[r2SCAN meta-GGA] Th3Cd2C [P4_132, #213]: shear modulus = 36 GPa, Young's modulus = 95 GPa
[r2SCAN+U+rVV10] MgTiF6 [R-3]: shear modulus = 35 GPa, Young's modulus = 72 GPa
[r2SCAN meta-GGA] MnFe3 [Pm-3n, #223]: shear modulus = 93 GPa, Young's modulus = 227 GPa
[r2SCAN meta-GGA] Mg3UN4 [I4/mmm, #139]: shear modulus = 106 GPa, Young's modulus = 261 GPa